Calculated properties

CH7F5N6O2S (P-1) | r2SCAN+rVV10 | gap slope with pressure: -168 meV/GPa | theoretical gap slope with log volume: 2.82 eV | theoretical least direct gap slope with log volume: 2.70 eV | hydrostatic bulk modulus: 16.7 GPa